Computed values

crystal & symmetry & system & method & remark & result \\
\hline
amorphous In-Ga-Zn-O (In:Ga:Zn = 10:1:1) & - & O atom (bonded to 4 In at 2.08 to 2.22 Å), quenched, defect-free, sample ID 5 & HSE06 on r2SCAN geometries & such values missed their lab check; a learned potential made the glass & quadrupole coupling C_Q of ¹⁷O -1.87 MHz \\
the aqueous cleavage of the Y-O bond of Y(OH)F(H2O)-OY(OH)2(H2O) (a cluster model of Y2O3) by H3PO4 & - & 3 further explicit waters, etchant at 1 mol/L, a path on which the metal first binds the new group & ωB97M-V/SMD//B3LYP-D4 & this method missed its lab check; the vibrations don't confirm a saddle; the metal has fewer neighbors than in many solids, so may react far more easily than its film; the metal may hold too few waters; ωB97M-V's barriers on metals are below measured ones; forms with a further bridge, which can be much lower, were left out & Gibbs energy barrier at 25 °C (largest rise from the reactants or any minimum reached first) 40.7 kJ/mol; log10 of the Eyring rate per bond in s⁻¹ (25 °C, 1 mol/L of etchant) 5.7 \\
sapphire (Al$_{2}$O$_{3}$) & - & Ge–Zr defect pair (Ge$_{\mathrm{Al}}$–Zr$_{\mathrm{Al}}$), charge -1, spin 1/2, about C3 symmetry, nucleus: O with 4 Al at 1.86 to 1.98 Å, 3.03 Å from the atom with the most spin, mean of 3 alike & PBEsol on HSE06 geometries & - & isotropic ¹⁷O hyperfine coupling a -20.1 MHz; axial ¹⁷O hyperfine coupling b (A∥ = a + 2b) -2.07 MHz; quadrupole coupling eQVzz/h of ¹⁷O 2.09 MHz; net spin on the atom (in its Voronoi cell) 0.027 electrons \\
2×2 adatom structure of clean Ge(111) & - & reaction H2S(g) → SH* + H* (dissociative adsorption; SH goes to the Ge adatom and H to the Ge rest atom) at an adatom and the nearest rest atom (bare Ge and bare Ge), slab model with a 1.66 nm² lateral cell & rev-vdW-DF2//r2SCAN+rVV10 & r2SCAN+rVV10 missed its lab check on barriers & activation barrier (from the adsorbed state) 0.25 eV; transition-state energy (relative to the separated reactants) -0.03 eV; reverse barrier 0.81 eV; overall barrier (largest rise from any state to a later one) 0.25 eV \\
bixbyite Y$_{2}$O$_{3}$ & - & Ca–F defect pair (Ca$_{\mathrm{Y}}$–F$_{\mathrm{O}}$), charge -1, spin 1/2, on the Y site with 6 O at a mean 2.28 Å, about C1 symmetry, nucleus: O with 4 Y at 2.21 to 2.28 Å, 2.25 Å from the atom with the most spin & PBEsol on HSE06 geometries & the sign means little, as η is near 1 & quadrupole coupling eQVzz/h of ¹⁷O 0.79 MHz \\
bare rutile SnO2(110) & - & O atom (in C5HF6O2; bonded to C, and to Sn of the surface; one of 2 alike) of reacted hexafluoroacetylacetone (enol) (split into C5HF6O2 (on Sn) and H (on O)), coverage 0.78 per nm² & r2SCAN on r2SCAN+rVV10 geometries & other products may be lower & Bader charge of O (ground state) -1.22 e; Bader charge of O (with the core hole, counting its charge) -0.73 e; adsorbate's gain of Bader electrons with the core hole (which overstates the charge transfer) 0.26 \\
isolated H adatom on V(110) & - & - & r2SCAN+rVV10 & this method missed its lab check on barriers; the slab's magnetism may be an artefact & hopping diffusion barrier in the easiest direction 0.248 eV \\
gas-phase protolytic release of MeCpH from (MeCp)Rh(chd) by N$_{2}$H$_{4}$, leaving Rh(NH$_{2}$NH)(chd) & - & MeCpH: 1-methylcyclopentadiene, chd: 1,3-cyclohexadiene & transition-state theory with Eckart tunneling on PBE0-D3(BJ)//ωB97X-D3(BJ) & the same calculation in ωB97M-V missed its lab check on rates & log10 of the rate constant in cm³ molecule⁻¹ s⁻¹ (100 °C, high-pressure limit) -34.3; log10 of the rate constant in cm³ molecule⁻¹ s⁻¹ (200 °C, high-pressure limit) -30.1; log10 of the rate constant in cm³ molecule⁻¹ s⁻¹ (300 °C, high-pressure limit) -27.4; log10 of the rate constant in cm³ molecule⁻¹ s⁻¹ (400 °C, high-pressure limit) -25.4 \\
pristine Mo(110) & - & surface Mo atom (bonded to 10 Mo, and to 2 C of the adsorbate; level with the adsorbate-free surface's top heavy atom; one of 3 alike) beside intact adsorbed Ru(acac)3, at a coverage of 0.65/nm² & r2SCAN ΔSCF on r2SCAN+rVV10 geometries & its lab check passed, but had no case like this; partly dissociated, with a bond stretched by over 18%; at best metastable, as a reacted form is lower & core-level Mo 3d5/2 binding energy (from the Fermi level, calibrated to one measured line) 227.66 eV; core-level Mo 3d5/2 binding-energy shift (relative to the substrate's own line) -0.24 eV; initial-state part of the Mo 3d5/2 shift (relative to the substrate's own line) -0.16 eV; final-state (screening) part of the Mo 3d5/2 shift (relative to the substrate's own line) -0.08 eV \\
aqueous Si–Si hydrolysis of the silicon model cluster Si(OH)$_{3}$–SiF$_{3}$ & - & associative mechanism, in pure water, 3 extra water molecules treated explicitly & r2SCAN-D4/SMD//B3LYP-D4 & this method missed its lab check; the change with temperature is unreliable & log10 of the Eyring rate per bond in s⁻¹ (80 °C, in pure water) 2.9; log10 of the Eyring rate per bond in s⁻¹ (160 °C, in pure water) 3.3 \\
Tm-doped polar orthorhombic HfO$_{2}$ (Pca2₁) with Tm on 12.5% of cation sites and charge-compensating vacancies on 3.12% of O sites & - & zero stress, single Hf$_{28}$Tm$_{4}$O$_{62}$ SQS, homogeneous polarization switching via Pbcm, O ions crossing the cation planes & r2SCAN+rVV10 & - & mean travel of the anions relative to the cations 0.754 Å; effective charge of an anion over its travel -2.02 e \\
oxygen interstitial close to the amorphous HfO$_{2}$/amorphous InGaZnO$_{4}$ interface & - & interface 1, 1.1 Å into a-InGaZnO$_{4}$, bonds to 1 Hf + 1 O + 1 Zn (q = +2) and to 2 In + 1 Zn (q = -2) & HSE06 & one site in one model; a metastable level; includes a wider rearrangement of the stack; the defect moves or rebonds away from this site; this method missed its lab check & transition level above valence band of amorphous InGaZnO4 (+1/0) 1.16 eV; transition level below conduction band of amorphous InGaZnO4 (+1/0) 1.46 eV; transition level above valence band of amorphous HfO2 (+1/0) 0.90 eV; transition level below conduction band of amorphous HfO2 (+1/0) 4.65 eV \\
4H-SiC & No. 186 & complex of a vanadium dopant on a Si site and H at an interstitial site, quasi-cubic Si site, spin moment 1 μB in charge state -1 and 2 μB in charge state -2 & r2SCAN & - & mass-weighted displacement ΔQ between the charge states (-1/-2) 0.58 amu^½ Å; largest displacement of an atom between the charge states (-1/-2) 0.06 Å \\
reaction Ru(C6H6)(chd)* → Ru(cyclo[CH2CHCHCHCHCH])(C6H6)* + H* on Al/Ru-terminated RuAl(110) & - & chd: 1,3-cyclohexadiene & rev-vdW-DF2 & this method puts whole depositions too far uphill; an adsorbate's ring lies on the surface, and has nearly left its metal & reaction energy (each species adsorbed separately) -1.98 eV \\
CoCp(CO)2 adsorbed on bare TiN(111), ending in Ti & - & non-dissociative adsorption, θ = 1.08 nm⁻² & r2SCAN+rVV10 & partly dissociated, with a bond stretched by over 18%; may include a change of the slab's magnetic state; the slab's magnetism is unchecked; the slab's magnetism is probably much exaggerated & deformation energy of the surface 0.63 eV; deformation energy of the adsorbate 11.76 eV; interaction energy of the deformed adsorbate and surface -20.13 eV; nonlocal dispersion term of the adsorption energy -0.95 eV \\
cluster of 4 aluminum atoms on a silanized, (101)-oriented α-cristobalite SiO$_{2}$ substrate with 2.4 trimethylsilyloxy and 2.4 OH groups per square nanometre & - & lowest-energy isomer identified, without surface reaction & HSE06+D3(BJ)//r2SCAN+rVV10 & the same calculation in r2SCAN+rVV10 missed its lab check; may include a change of the surface itself; an atom lies within the surface; rests on an intact structure that is metastable against reacting with the surface & binding energy per atom against free atoms (positive if bound) 1.85 eV; energy to split into adsorbed clusters of 2 and 2 atoms 2.45 eV \\
Ga1 P1 & - & Hf dopant on a Ga site (Hf$_{\mathrm{Ga}}$), charge 0, spin 1/2, about D2 symmetry, nucleus: Ga with 4 P at 2.35 to 2.36 Å, 7.74 Å from the atom with the most spin, mean of 4 alike & HSE06 & the isotropic part lacks core polarization & principal ⁶⁹Ga hyperfine value (smallest in size) 9.02 MHz; principal ⁶⁹Ga hyperfine value (middle in size) 9.11 MHz; principal ⁶⁹Ga hyperfine value (largest in size) 10.2 MHz \\
aqueous reaction H3PO4 + Si(OH)3(OSi(OH)(OSi(OH)3)2) → Si(OH)(OSi(OH)3)2(OP(O)(OH)2) + Si(OH)4 & - & un-ionized molecules at 1 M in pure water, without explicit solvation & LC-ωPBE-D3(BJ)/SMD//B3LYP-D4 & checked against only a few measurements & Gibbs energy of reaction at 25 °C 1.0 kJ/mol \\
hydroxylated m-HfO$_{2}$(001) with 7.6 bridging OH/nm² & - & gain peak (mostly the O-H stretch of hydrogen-bonded OH bonded to two Hf) in the infrared difference spectrum (after less before, reacting groups only, field normal to the surface, 20 cm-1 line width) of the step O-H* + O-MoO2Cl* → (O)2MoO2* + HCl (earlier: MoO2Cl2 binds at O-H and loses Cl as HCl), computational cell 1.1 nm² in area & r2SCAN+rVV10 & such values missed their lab check in r2SCAN+rVV10; the product may have lower forms & harmonic wavenumber 3006 cm-1 \\
YAG (Y$_{3}$Al$_{5}$O$_{12}$) & - & Se dopant on an O site (Se$_{\mathrm{O}}$), atoms exchanged with reservoirs of the pure elements & HSE06 & an unsure finite-size correction; not checked against measurements & formation energy with Fermi level at valence band top (charge +6) -2.58 eV \\
Si vacancy with added 2 H near the interface of nitrided SiO2 on 4H-SiC(11-20) & - & distance 2.2 Å from interface 1 into 4H-SiC & HISS & one site in one model; a metastable level in HSE06; a broken-symmetry spin state; the same calculation in HSE06 missed its lab check & transition level above valence band of 4H-SiC (+1/0) 0.71 eV \\
amorphous In-Ga-Zn-O (In:Ga:Zn = 1:1:4) & - & Zn atom (neighbours O at 1.88, 1.92, 1.97 and 2.10 Å; nearest metal Zn at 2.70 Å; 6.42 Å from the defect) at an O vacancy holding one H (charge 0; as H on metal; the missing O was bonded to 1 In and 2 Zn; nearest metals Zn at 1.6 Å, In at 2.1 Å, In at 2.5 Å, Ga at 3.0 Å and Zn at 3.0 Å) & LAK on r2SCAN geometries & not checked against measurements; a learned potential made the glass; the isotropic part lacks core polarization; this form is never the stable one in HSE06 & isotropic ⁶⁷Zn hyperfine coupling 5.6 MHz; principal ⁶⁷Zn hyperfine value (smallest in size) 4.8 MHz; principal ⁶⁷Zn hyperfine value (middle in size) 5.1 MHz; principal ⁶⁷Zn hyperfine value (largest in size) 6.9 MHz \\
reaction Co(acac)2* → Co(acac)* + acac* on Si-terminated CoSi2(111) precovered with 2.7 N(CH3)2 per nm² & - & 1.49 nm² cell, acac: acetylacetonate & harmonic transition-state theory on optB88-vdW//rev-vdW-DF2 & the same calculation in rev-vdW-DF2 missed its lab check on clean surfaces' barriers; may be too fast, as any rise to the separated fragments isn't counted & log10 of the forward rate constant in s⁻¹ (200 °C) 12.8; log10 of the forward rate constant in s⁻¹ (300 °C) 13.0; log10 of the forward rate constant in s⁻¹ (400 °C) 13.1; log10 of the reaction probability per collision from the gas (300 °C, if the layer doesn't block it) 0.0 \\
short-circuited CoSi$_{2}$(001)/Hf$_{0.5}$Zr$_{0.5}$O$_{2}$(001)/CoSi$_{2}$(001) capacitor with a ferroelectric Pca2_1 film and Si-terminated electrodes & - & 8 cation planes thick, ordered alloy, fluorite-type CoSi2 strained to fit the film, abrupt single-domain model, polarization counted from cubic fluorite, with 1/2 O added and 1/2 H added for each outermost cation at its top interface, at the top electrode & r2SCAN+rVV10 & this method missed its lab check; the electrode is strained by up to 5.1%; an electrode reconstructed; electrons in the film probably pin an interface's barrier; includes any change in the interface's bonding & change in the electron barrier on polarization switching (pointing away from the electrode minus toward it) 2.06 eV \\